Computed values

Task: estimate the r²SCAN result for the (110) facet of Al₂O₅Si (Pnnm, No. 58).
Answer: surface formation energy 0.82 J/m2

Q: What does r2SCAN+rVV10 give for CdSSe (P2₁3, No. 198)?
A: The magnetic moment is 0.00 μB/atom.

Q: What does Ziman's formula (on r2SCAN's electron-phonon coupling, with PBEsol's spin-orbit correction) give for Hf₃O₂ (R3̄c, No. 167) (spin-orbit: if heavy)?
A: The temperature coefficient of the phonon-limited resistivity at 300 K (r2SCAN, with any spin-orbit correction) is 0.380 % per K.

Q: What does a model fitted to full electron-phonon transport (PBEsol, on bands fitted to HSE06's, with spin-orbit coupling) give for HfI₂ (P6₃/mmc, No. 194) (carriers: holes)?
A: The peak directionally averaged thermoelectric power factor for holes, predicted by a model fit to full matrix elements is 160 μW/(cm K²).

Q: What does r²SCAN give for N₁₄Sc₉Ti₄ (P1̄, No. 2)?
A: The volume per atom is 11.1 A^3/atom.

Task: estimate the GGA-PBEsol result for rock-salt OY.
Answer: shear modulus 91 GPa and elastic modulus 230 GPa

Q: What does HSE give for TbB3O6 (C2) (remark: 4f levels left out)?
A: The calculated minimum direct energy gap is 6.87 eV.

Q: What does HSE give for NaPd2Se3 (P-3m1)?
A: The calculated minimum direct energy gap is 1.11 eV.

Q: What does r2SCAN, harmonic give for As₂HfSc (P4/mmm, No. 123)?
A: The r2SCAN frequency of the lowest optical mode at Γ (negative values denote imaginary frequencies) is 94 cm-1, the r2SCAN maximum zone-center phonon frequency without the nonanalytic correction is 272 cm-1, the min. cell-doubling phonon freq. (r2SCAN, imaginary as negative) is 55 cm-1, the largest imaginary phonon frequency (r2SCAN, given as negative, 0 if none) is 0 cm-1, the upper limit of the r2SCAN phonon spectrum is 272 cm-1 and the mean vibrational frequency from the r²SCAN functional is 168 cm-1.

Q: What does r2SCAN+rVV10 give for AgGa3Te5 (R3)?
A: The volume per atom is 29.7 A^3/atom.

Task: estimate the r2SCAN+rVV10 result for corundum-type In₂S₃.
Answer: magnetic moment 0.00 μB/atom

Task: estimate the the Boltzmann equation for a metal (r2SCAN, scaled by Ziman's formula, with PBEsol's spin-orbit correction) result for HfNTa (P3m1, No. 156) (spin-orbit: if heavy).
Answer: phonon-limited resistivity at 77 K from the Ziman formula (r2SCAN, including any spin-orbit correction) 2.65 μΩ·cm